| Crystal | Symmetry | Method | E$_f$ [eV per atom] |
|---|---|---|---|
| HfTiIr$_2$ | No. 74 | DFT-PBEsol | -0.85 |
| Ge3Ga3Sb3SeS2 | P31m | HSE06+D3(BJ) | -0.27 |
| SrRh2Zn | R-3m | r²SCAN+D3(BJ)-ATM | -0.32 |
| SbAsS2F2 | Pmn21 | HSE06+D3(BJ) | -1.05 |